Computed values

Task: estimate the DFT (PBEsol) result for hexagonal HfSiC2 (No. 186).
Answer: electron effective mass m* 0.31 mₑ

Measurements on unstrained SiC (α, wurtzite, P63mc) find an electron mass of 0.6 m_e.
Q: What does DFT (LDA) give for 27R-SiC (+3% biaxial (0001) strain at constant perpendicular cell length)?
A: The electron effective mass m* is 0.37 mₑ.

Q: What does DFT (PBEsol) give for a sheet of BiSc3Se3Te3?
A: The electron effective mass m* is 0.73 mₑ.

Task: estimate the DFT (r2SCAN) result for a sheet of SnS2.
Answer: electron effective mass m* 0.38 mₑ

Task: estimate the DFT (PBEsol) result for trigonal YScAlN3 (No. 156) (remark: doubtful: the gap is so narrow that the bands may be inverted).
Answer: electron effective mass m* 0.27 mₑ

Q: What does TASK give for cubic CaCo2S4 (No. 227)?
A: The electron effective mass m* is 0.79 mₑ.

Q: What does GLLB-SC give for a sheet of SnZnSe2 (remark: doubtful)?
A: The electron effective mass m* is 0.19 mₑ.

Q: What does GLLB-SC give for trigonal Sn3SiGe5C9 (No. 157) ((0001) plane strained biaxially by +2%)?
A: The electron effective mass m* is 0.34 mₑ.

Task: estimate the DFT (PBE) result for In2GaAl3P6 (P-4m2) (remark: doubtful).
Answer: electron effective mass m* 0.32 mₑ

Task: estimate the DFT (r2SCAN) result for monoclinic In2Ga3Al3N8 (No. 6) ((001) plane strained biaxially by -2%).
Answer: electron effective mass m* 0.22 mₑ

Task: estimate the AM05 result for tetragonal SrMgO2 (No. 123).
Answer: electron effective mass m* 0.27 mₑ

Q: What does DFT (PBEsol) give for monoclinic CsRbGe2Cl6 (No. 6)?
A: The electron effective mass m* is 1.16 mₑ.

Task: estimate the TASK result for rhombohedral TlBiSe2 (No. 166).
Answer: electron effective mass m* 0.18 mₑ

Task: estimate the DFT (PBE) result for monoclinic ordered Sn0.75Si0.25O2 (No. 3).
Answer: electron effective mass m* 0.17 mₑ

Experiment gives GaSb (F-43m) an electron mass of 0.041 m_e (cubic).
Q: What does TASK give for zincblende GaSb (No. 216)?
A: The electron effective mass m* is 0.04 mₑ.

Q: What does optB88-vdW give for trigonal Mg2ZnO3 (No. 164) (+1% biaxial (11-20) strain at constant perpendicular cell length)?
A: The electron effective mass m* is 0.29 mₑ.

Task: estimate the GLLB-SC result for 6R-PbI2.
Answer: electron effective mass m* 0.40 mₑ

Task: estimate the rVV10+U result for rhombohedral MgCd2Zn2S5 (No. 160) (at 6 gigapascals).
Answer: electron effective mass m* 0.18 mₑ

Q: What does PBE+D3(BJ) give for trigonal HfZrSnS6 (No. 156) (same cell size and shape as HfZrSnSe6)?
A: The electron effective mass m* is 0.62 mₑ.

Task: estimate the DFT (LDA) result for tetragonal NaCuO (No. 139).
Answer: electron effective mass m* 0.61 mₑ

Task: estimate the DFT (PBE) result for monoclinic Zn2GeP2Cl2 (No. 5).
Answer: electron effective mass m* 0.42 mₑ

Q: What does rev-vdW-DF2 give for monoclinic ordered GeS0.25Se0.75 (No. 6) (uniaxial [001] strain of -1%)?
A: The electron effective mass m* is 0.23 mₑ.

Q: What does PBE+D3(BJ) give for monoclinic Sb4Se3SI4 (No. 6) (+2% uniaxial deformation along [100], cell otherwise fixed)?
A: The electron effective mass m* is 0.31 mₑ.

Q: What does DFT (PBEsol) give for AuSbW2O8 (P2)?
A: The electron effective mass m* is 1.95 mₑ.

Task: estimate the DFT (PBEsol) result for trigonal ordered Cd0.5Zn0.5Se (No. 156) (+1.5% uniaxial deformation along [0001], cell otherwise fixed).
Answer: electron effective mass m* 0.06 mₑ

Task: estimate the DFT (PBE) result for rhombohedral LuCrO3 (No. 167).
Answer: electron effective mass m* 1.09 mₑ

Task: estimate the DFT (PBEsol) result for SnSi5Ge6 (C2) (remark: doubtful).
Answer: electron effective mass m* 0.26 mₑ

Q: What does DFT (r2SCAN) give for Mg6WTeO12 (R-3) (remark: doubtful)?
A: The electron effective mass m* is 3.50 mₑ.

Q: What does DFT (PBEsol) give for tetragonal Rb3NbO8 (No. 121)?
A: The electron effective mass m* is 1.90 mₑ.

Q: What does DFT (LDA) give for BaSnS2 (P21/c) (+2% biaxial strain in the (010) plane)?
A: The electron effective mass m* is 0.37 mₑ.

Q: What does DFT (PBEsol) give for YSc2In2N5 (Cm)?
A: The electron effective mass m* is 0.45 mₑ.

Task: estimate the DFT (PBEsol) result for monoclinic ordered SiS0.5Se1.5 (No. 5).
Answer: electron effective mass m* 0.49 mₑ